Calculated properties

According to r²SCAN, without spin-orbit coupling, at 300 K, CdIn2GeN4 in I-42m, tetragonal has an electron density-of-states effective mass of 0.07 m_0 and a hole density-of-states effective mass of 1.49 m_0.